[r²SCAN+D3(BJ)] cubic LaAuSn(110) surface (space group F-43m), film thickness 4.9 Å: electron affinity = 2.94 eV